calcium fluoride (space group Fm-3m), -1% biaxial strain in the (001) plane by PW91 => mean electron mass 0.55 m_e
KLaTi2O6 (space group Fm-3m) by LDA+U => lowest optical phonon at the zone centre (negative if imaginary) -167.0 cm⁻¹